First-principles data

HISS+SOC run on ordered In₀.₇₅Al₀.₂₅As in P3m1, using the In₃AlP₄ cell parameters finished: calculated bandgap energy = 1.81 eV
HSE06 hybrid DFT run on HfW₂C₂ in Immm finished: calculated bandgap energy = 0.00 eV